Compound  Symmetry  Theory  Remark  Formation energy [eV per atom]
GePbC2  P3m1  MACE-MPA-0 (machine-learned potential)  doubtful: it includes the strain energy of another functional's geometry  1.22
Sr2HfMnO6  P4/mmm  DFT (PBE)  not the ground state  -2.80
Sr2PbTiO6  No. 38  r2SCAN meta-GGA  doubtful: it includes the strain energy of another functional's geometry  -2.64
VGeSi  No. 43  DFT (PBEsol)  -  -0.36